Computed values

r²SCAN + SOC run on Al3Ir [P63/mmc] (remark: not checked against measurements; the lattice has imaginary phonons at 295 K in one or more functionals) finished: electron-phonon coupling strength λ = 0.645, electron–phonon transport coupling parameter λtr for current along a = 0.333, transport electron-phonon coupling strength λtr for current along c = 0.525, logarithmically averaged phonon energy ħω_log = 12.2 meV
harmonic transition-state theory on rev-vdW-DF2 run on the reaction Mo(N(CH3)2)* → Mo(CH3NCH2)* + H* on Mo(321) (remark: this method missed its lab check on barriers) finished: log10 of the forward rate constant in s⁻¹ at 200 °C = 9.3, log10 of the forward rate constant in s⁻¹ at 300 °C = 9.9, log10 of the forward rate constant in s⁻¹ at 400 °C = 10.3, 300 °C reverse rate constant per site at unit coverages, log10(k/s⁻¹) = 2.7